Simulation summary

We ran rev-vdW-DF2 on Tl2SrS2 (space group R-3m) and found that its density ρ is 6.30 g/cc and its energy above the lowest-energy combination of other phases is -3 meV per atom.

We ran hybrid DFT (HSE06) on AuAl15Ti8O40 (space group Pm) and found that its formation energy from the elements is -3.0 eV atom⁻¹.

We ran hybrid DFT (HSE06) on K3Ba2TaO6 (space group C2/m) and found that its theoretical smallest direct gap is 4.51 eV.

We ran DFT (r2SCAN) on Mn5OsN2 (space group Cmmm) and found that its density ρ is 8.63 g/cc, its energy above the lowest-energy combination of other phases is 55 meV per atom, its atomisation energy per atom is 4.58 eV atom⁻¹ and its density of states at the Fermi energy is 0.25 per eV per atom.

We ran r2SCAN+rVV10 on Zr5ZnSb2 (space group Cmcm) and found that its average energy of a set of vacancies is 2.11 eV.

We ran DFT (r2SCAN) on Lu21In6HfN28 (space group R-3) and found that its density ρ is 11.18 g/cc, its atomisation energy per atom is 5.99 eV atom⁻¹ and its density of states at the Fermi energy is 0.07 per eV per atom.

When Mg5Ga2Se8 (space group P2) is calculated with DFT (r2SCAN), the magnetic moment per atom is 0.0 μB per atom.

When ScCo2Si (space group Cmcm) is calculated with DFT (r2SCAN), the density ρ is 5.83 g/cc, the energy above the lowest-energy combination of other phases is 80 meV per atom, the atomisation energy per atom is 5.05 eV atom⁻¹ and the density of states at the Fermi energy is 0.52 per eV per atom.

When La4O4TeSe (space group P4/mmm) is calculated with DFT (r2SCAN), the magnetic moment per atom is 0.0 μB per atom.

We ran DFT (r2SCAN) on Mo3OS5 (space group Cm) and found that its bulk modulus is 43 GPa.

We ran r2SCAN+rVV10 on Mg8TcSn7Sb16 (space group P-4) and found that its shear modulus is 17 GPa and its modulus of elasticity in tension is 45 GPa.

When Ti3Re2AuHg (space group P4/mmm) is calculated with DFT (r2SCAN), the magnetic moment per atom is 0.0 μB per atom.

We ran DFT (LDA) on Cu7Se4 (space group P-43m) and found that its bulk modulus is 101 GPa.

When the (012) surface of B8SbAs5P2 (space group Pm) is calculated with DFT (r2SCAN), the E_surf is 1.3 J/m².

When BiSbO4 (space group Pnna) is calculated with DFT (r2SCAN), the magnetic moment per atom is 0.0 μB per atom.

We ran DFT (r2SCAN) on the (210) surface plane of LiTa3O3 (space group Pm-3m) and found that its E_surf is 1.4 J/m².